Calculated properties

Compound, Symmetry, Method, Result
Ag7Au2In2Sn, Imm2, r²SCAN, average QTAIM atomic volume of Ag 18.0 Å3; average QTAIM atomic volume of Au 21.9 Å3; average QTAIM atomic volume of In 17.8 Å3; average QTAIM atomic volume of Sn 20.3 Å3
YZn6Ga6, Immm, r²SCAN, average QTAIM atomic volume of Y 16.6 Å3; average QTAIM atomic volume of Zn 14.9 Å3; average QTAIM atomic volume of Ga 18.4 Å3
Y12Ni6Si, Im-3, r²SCAN, average QTAIM atomic volume of Y 19.9 Å3; average QTAIM atomic volume of Ni 25.7 Å3; average QTAIM atomic volume of Si 43.0 Å3
CuIn2PSe2, I-4m2, r2SCAN+rVV10, average QTAIM atomic volume of Cu 15.5 Å3; average QTAIM atomic volume of In 21.2 Å3; average QTAIM atomic volume of P 29.5 Å3; average QTAIM atomic volume of Se 30.2 Å3
Sr3LaP3, P213, r2SCAN+rVV10, average QTAIM atomic volume of Sr 19.6 Å3; average QTAIM atomic volume of La 23.9 Å3; average QTAIM atomic volume of P 36.9 Å3
Ti12Sn3Sb, Pmmm, r²SCAN, average QTAIM atomic volume of Ti 14.6 Å3; average QTAIM atomic volume of Sn 28.8 Å3; average QTAIM atomic volume of Sb 29.4 Å3
NiPt7Cu4, P-3m1, r²SCAN, average QTAIM atomic volume of Ni 10.4 Å3; average QTAIM atomic volume of Pt 16.1 Å3; average QTAIM atomic volume of Cu 10.8 Å3
C22H40N4, P-1, r2SCAN+rVV10, average QTAIM atomic volume of C 8.6 Å3; average QTAIM atomic volume of H 6.5 Å3; average QTAIM atomic volume of N 14.3 Å3
NpSe4Cl6, P-1, r2SCAN+rVV10, average QTAIM atomic volume of Np 18.2 Å3; average QTAIM atomic volume of Se 26.2 Å3; average QTAIM atomic volume of Cl 31.9 Å3
Cs4ScNp3S8, R-3m, r2SCAN+rVV10, average QTAIM atomic volume of Cs 35.5 Å3; average QTAIM atomic volume of Sc 10.9 Å3; average QTAIM atomic volume of Np 21.3 Å3; average QTAIM atomic volume of S 31.2 Å3
CsNH2SO3, P21/c, r²SCAN, average QTAIM atomic volume of Cs 36.1 Å3; average QTAIM atomic volume of N 17.2 Å3; average QTAIM atomic volume of H 3.1 Å3; average QTAIM atomic volume of S 4.0 Å3; average QTAIM atomic volume of O 18.0 Å3
CaMn3N3, P21/m, r²SCAN, average QTAIM atomic volume of Ca 11.1 Å3; average QTAIM atomic volume of Mn 11.0 Å3; average QTAIM atomic volume of N 12.3 Å3
VRuIr2, Ama2, r²SCAN, average QTAIM atomic volume of V 8.6 Å3; average QTAIM atomic volume of Ru 14.1 Å3; average QTAIM atomic volume of Ir 16.0 Å3
Zr6NiSi2, P-62m, r²SCAN, average QTAIM atomic volume of Zr 17.1 Å3; average QTAIM atomic volume of Ni 21.0 Å3; average QTAIM atomic volume of Si 25.1 Å3
Y2Ni2In, Cmmm, r²SCAN, average QTAIM atomic volume of Y 16.1 Å3; average QTAIM atomic volume of Ni 19.1 Å3; average QTAIM atomic volume of In 31.4 Å3
SrCaSn2, P4/mmm, r²SCAN, average QTAIM atomic volume of Sr 20.1 Å3; average QTAIM atomic volume of Ca 15.9 Å3; average QTAIM atomic volume of Sn 41.8 Å3
HfVMn, Amm2, r²SCAN, average QTAIM atomic volume of Hf 15.8 Å3; average QTAIM atomic volume of V 14.9 Å3; average QTAIM atomic volume of Mn 16.8 Å3
ZrPd4Au3, I4/mmm, r²SCAN, average QTAIM atomic volume of Zr 12.3 Å3; average QTAIM atomic volume of Pd 16.2 Å3; average QTAIM atomic volume of Au 18.3 Å3
CrCo5Ga4, P4/mmm, r²SCAN, average QTAIM atomic volume of Cr 10.0 Å3; average QTAIM atomic volume of Co 12.0 Å3; average QTAIM atomic volume of Ga 11.5 Å3
C13H14N4O5, P-1, r2SCAN+rVV10, average QTAIM atomic volume of C 9.3 Å3; average QTAIM atomic volume of H 5.5 Å3; average QTAIM atomic volume of O 16.1 Å3; average QTAIM atomic volume of N 9.4 Å3
Ru2NbAl, P4/mmm, r²SCAN, average QTAIM atomic volume of Ru 20.0 Å3; average QTAIM atomic volume of Nb 12.2 Å3; average QTAIM atomic volume of Al 6.0 Å3
Sr2Ag3In4Al, P-4m2, r²SCAN, average QTAIM atomic volume of Sr 21.0 Å3; average QTAIM atomic volume of Ag 26.5 Å3; average QTAIM atomic volume of In 27.8 Å3; average QTAIM atomic volume of Al 19.4 Å3
WMo3Se2S6, P3m1, r2SCAN+rVV10, average QTAIM atomic volume of W 12.9 Å3; average QTAIM atomic volume of Mo 12.8 Å3; average QTAIM atomic volume of Se 22.9 Å3; average QTAIM atomic volume of S 21.2 Å3
YMg3Ni7Rh, R3m, r²SCAN, average QTAIM atomic volume of Y 14.1 Å3; average QTAIM atomic volume of Mg 5.8 Å3; average QTAIM atomic volume of Ni 16.0 Å3; average QTAIM atomic volume of Rh 21.4 Å3